Calculated properties

DFT-PBEsol predicts that Mg4TeSSe2 (I-42m) has a mean atomic volume of 26.8 Å³/atom.